Computed values

Formula & Symmetry & Method & Remark & Computed band gap [eV] \\
\hline
HfCo3Si2 & Pmmn & r2SCAN meta-GGA & - & 0.00 \\
triclinic Tm$_4$Zr$_3$O$_{12}$ & P$\bar{1}$ & r2SCAN+rVV10 & 4f levels left out & 4.72 \\